wurtzite zinc(II) oxide (space group P6_3mc), palladium replacing zinc, charge +1, spin 3/2, about C3v symmetry, nucleus: Zn with 4 O at 1.96 to 2.01 Å, 3.29 Å from the atom with the most spin, mean of 3 alike / PBEsol on HSE06 geometries / C_Q(⁶⁷Zn): 9.19 MHz / integrated spin magnetization in the atom's Voronoi volume: 0.009 electrons